Calculated properties

When a (11$\bar{2}$0) slab of MgAuGa (P$\bar{6}$2m, No. 189) (top layer Ga, then 2 Mg) is calculated with r²SCAN, the work function is 3.83 eV.

When interstitial H in CaZn3O4 (Cm) is calculated with r2SCAN with HSE06 band edges, the transition level above valence band (+1/0) is 2.98 eV and the transition level below conduction band (+1/0) is 0.04 eV.

We ran r²SCAN on the (Ge$_{\mathrm{Al}}$–Si$_{\mathrm{Al}}$) defect complex in wurtzite aluminum nitride and found that its lowest energy found relative to the nearest pair (charge +2, 4.37 Å apart) is -0.21 eV.

When a Va$_{\mathrm{P}}$ center in Sr$_{3}$(BO$_{3}$)P (P6$_{3}$/mmc, No. 194) (Δμ at the growth limit of lowest defect ΔH$_{f}$) is calculated with r2SCAN with HSE06 band edges, the formation energy with Fermi level at valence band top (charge +2) is -1.13 eV, the formation energy with Fermi level at valence band top (charge +1) is -0.17 eV, the formation energy with Fermi level at valence band top (charge 0) is 2.42 eV and the formation energy with Fermi level at valence band top (charge -1) is 5.72 eV.